Compound, Symmetry, Case, Method, Remark, Result
wurtzite GaN, -, "Mn dopant on a Ga site adjacent to F at an interstitial site, charge +2, spin 1/2, about Cs symmetry, nucleus: Ga with 4 N at 1.93 to 2.00 Å, 3.21 Å from the atom with the most spin, mean of 2 alike", DD-PBE0 on HSE06 geometries, may be spin-contaminated; the isotropic part lacks core polarization, A_iso(⁶⁹Ga) 28.1 MHz; axial hyperfine coupling constant b of ⁶⁹Ga (with A∥ = a + 2b) 1.45 MHz
formation of Al(CH₃)Cl* and CH₃* from Al(CH₃)₂Cl* on the Al/Ir-terminated (110) facet of IrAl already carrying 15.6 Ir adatoms per nm², -, slab cell with a surface area of 1.02 nm², harmonic transition-state theory on RPBE//rev-vdW-DF2, "a bond is so stretched that an adsorbate may be little more than its pieces; an adsorbed state may be short-lived; it may split as it lands; may be too fast, as any rise to the separated fragments isn't counted; further bonds break past the saddle", log10(kf/s⁻¹) at 200 °C 12.7; log10(kf/s⁻¹) at 300 °C 12.8; log10(kf/s⁻¹) at 400 °C 12.9
amorphous In-Zn oxide (In:Zn = 2:1), -, "O atom (bonded to 3 In; 3.44 Å from the defect) at an O vacancy (charge 0; the missing O was bonded to 3 In; nearest metals In at 1.7 Å, In at 2.1 Å, In at 3.4 Å, In at 3.6 Å and In at 3.8 Å)", HSE06 on r2SCAN geometries, such values missed their lab check; a learned potential made the glass; it may ionize in a larger cell, ¹⁷O C_Q 4.69 MHz
a-GaZnO (Ga:Zn = 1:2), -, "O atom (bonded to 2 Ga and 1 Zn at 1.87 to 1.90 Å), defect-free quenched configuration #5", r2SCAN with semicore states, such values missed their lab check; a learned potential made the glass, ¹⁷O C_Q 4.56 MHz
"reactant-side complex (gas-phase protolysis, BBr₃ + (CH₃)₂NNH₂ → BBr₂NHN(CH₃)₂ + HBr)", -, S = 0, PBE0-D3(BJ)//ωB97X-D3(BJ), not checked against measurements, ΔH(298 K) relative to separated reactants -143.3 kJ mol⁻¹
unsupported 3-cation-layer HfO₂ (011) slab cleaved from the centrosymmetric orthorhombic Pbcn phase, -, "Miller indices referred to a 4.9 × 5.7 × 5.2 Å cell, clean surface", r2SCAN on r2SCAN+rVV10 geometries, not checked against measurements; it may have no barrier to the lower form; only metastable, surface formation energy (mean of both faces) 2.0 J m-2; relative energy with the bulk monoclinic (P21/c) phase set to zero 1669.1 meV per cation; absolute vacuum-level difference between the two surfaces 0.15 eV
isolated slab of 7 cation layers cut parallel to the (010) plane of β-Ga₂O₃ (space group C2/m), -, "Miller indices referred to a 12.2 × 3.0 × 5.8 Å cell, clean surface", one-shot HSE06 on r2SCAN+rVV10 orbitals and geometries, not checked against measurements; the k-mesh can miss a band edge, "average ionization potential of the two surfaces 8.23 eV; depth of the conduction band minimum below the vacuum level, averaged over both faces 5.04 eV"
Bi_n cluster (n = 6) adsorbed on a 1T-phase PtSe₂ monolayer, -, "lowest-energy structure found, unreacted with the surface", rev-vdW-DF2, the same calculation in r2SCAN+rVV10 missed its lab check, "binding energy per atom relative to isolated adatoms (positive = bound) 1.56 eV; adatom detachment energy (one atom, final state an isolated adatom) 1.81 eV; energy released per atom on forming the adsorbed cluster from free gas-phase atoms (positive if exothermic) 2.42 eV; ΔE of fission into supported clusters of size 4 and 2 1.17 eV; ΔE of fission into supported clusters of size 3 and 3 1.69 eV"
H-passivated Si(100)-2×1 surface made up of H–Si–Si–H dimers, -, "band of the Si-H stretch of SiH bonded to three Si (the lower in wavenumber of 2 such; one mode per cell) at the reacting site after the step Si-H* + Mo(NtBu)2(NMe2)2 → Si-Mo(NtBu)2(NMe2)* + HNMe2, 1.2 nm² per periodic cell", rev-vdW-DF2, the product may have lower forms, harmonic frequency 2062 cm-1
an interstitial O2 molecule in amorphous In-Ga-Zn oxide (In:Ga:Zn = 3:1:2), -, mean over sites beside voids, HISS, "a learned potential made the glass; not checked against measurements, and a related check on crystals missed", effective electron correlation energy (U) 0.15 eV
product complex of the vapor-phase ligand redistribution ReCl₅ + SiH₂Cl₂ → ReHCl₄ + SiHCl₃, -, 2S+1 = 3, ωB97X-D3(BJ), -, length of the Re–Cl bond that is cleaved in the reaction 2.72 Å; Mayer bond order for the rhenium–chlorine bond that undergoes cleavage in the reaction 0.33; length of the Si–H bond that is cleaved in the reaction 3.72 Å; Mayer bond order for the silicon–hydrogen bond that undergoes cleavage in the reaction 0.00; r_Re–H (bond formed during the reaction) 1.63 Å; Mayer bond order for the rhenium–hydrogen bond established in the course of the reaction 0.92
cubic zirconium carbide (ZrC), Fm3̄m, migration of the Rh interstitial, r²SCAN, -, net Bader charge of the Rh atom in the transition state -0.35 e; Rh magnetic moment at the saddle point 0 μB; relaxation volume at the saddle point 23.5 Å^3; closest Rh-C contact in the saddle-point configuration 1.95 Å; closest Rh-Zr contact in the saddle-point configuration 2.14 Å